crystal & system & theory & zero-phonon transition energy for hole capture by the q = +1 defect [eV] & relaxation energy for hole capture in charge state +1 [eV] & average phonon energy ⟨ħω⟩ for hole trapping at a defect of charge +1 [meV] & lower limit on the Huang–Rhys factor for hole capture by a center of charge +1 & classical hole capture barrier from the configuration coordinate diagram (initial charge +1) [eV] & peak emission energy E$_{em}$ for hole capture at charge +1 (if radiative) [eV] \\
\hline
zinc blende ZnTe & interstitial Ta atom & hybrid DFT (HSE06) & 1.40 & 0.26 & 18 & 14.6 & 1.26 & 1.14 \\